DFT results

| compound | symmetry | theory | harmonic average of the effective mass of holes over crystal directions [m₀] |
|---|---|---|---|
| LiSbOTe | R3m | DFT (r2SCAN) | 0.266 |